hydrogenated amorphous silicon carbonitride (SiCN:H) with 21% H (modelled as Si46N32C26H28), reaction Si-H + H2 → Si-H + H2 of one molecule with one Si-H bond, at one 1.49 Å bond picked as typical, with the attacked Si bonded to 1 H, 1 N and 2 C, and the leaving H to 1 Si
functional: PBE0-D3(BJ) on r2SCAN+rVV10 geometries
remark: the glass is a bond-switching model; this glass's gap and easiest reactions may be those of defects
calculated zone-center band gap of the bare supercell before adding the molecule: 4.64 eV
calculated cell bandgap at the Γ point with the molecule adjacent, prior to reaction: 4.64 eV
calculated Γ-point band gap of the cell at the transition state: 4.56 eV
calculated Γ-point band gap of the product supercell: 4.64 eV

boron-doped amorphous silica (4 B per 15 Si, Si30B8O72 supercell), reaction B-O + H2 → B-H + H-O of one molecule with one B-O bond, at one 1.37 Å bond of the attacked BO3 unit, selected for low transition-state energy, the leaving O bridging 1 B and 1 Si at an angle of 125°
functional: PBE0-D3(BJ) on r2SCAN+rVV10 geometries
remark: the glass is a bond-switching model
calculated zone-center band gap of the bare supercell before adding the molecule: 8.24 eV
calculated cell bandgap at the Γ point with the molecule adjacent, prior to reaction: 8.29 eV

Ta3N5 with an amorphous structure, reaction Ta-N + CH3OH → Ta-OCH3 + H-N of one molecule with one Ta-N bond, for cleavage of one 1.98 Å bond selected for a low transition-state energy, where the attacked Ta has 5 N neighbors and the departing N has 3 Ta neighbors, with angles of 95° and 159° to the bond at that N
functional: PBE0-D3(BJ) on r2SCAN+rVV10 geometries
remark: a learned potential made the glass; the attacked bond doesn't fully break
calculated Γ-point band gap of the cell at the transition state: 2.95 eV
calculated Γ-point band gap of the product supercell: 2.96 eV

low-density amorphous SiO2, reaction Si-O + NH3 → Si-NH2 + H-O of one molecule with one Si-O bond, attack at the Si of one SiO4 unit, 1.63 Å bond taken as typical, leaving O shared by 2 Si with a bridging angle of 136°
functional: r2SCAN+rVV10
remark: the glass is a bond-switching model
calculated zone-center band gap of the bare supercell before adding the molecule: 6.38 eV
calculated cell bandgap at the Γ point with the molecule adjacent, prior to reaction: 5.74 eV
calculated Γ-point band gap of the cell at the transition state: 5.13 eV
calculated Γ-point band gap of the product supercell: 5.58 eV